Calculated properties

We ran r2SCAN meta-GGA on Sb-doped anatase TiO2 (I41/amd) with 1.56% of the Ti sites substituted (4.6×10²⁰ cm⁻³) (ordered neutral dopants, r2SCAN lattice parameters of the pristine host, site symmetry -42m) (remark: not checked against measurements) and found that its mean NN distance dNN of Sb is 1.965 Å, its length of the shortest bond to antimony is 1.958 Å, its maximum Sb–ligand bond length is 1.980 Å, its off-centre displacement of antimony is 0.00 Å and its avg. NN bond length of the replaced host atom (undoped) is 1.951 Å.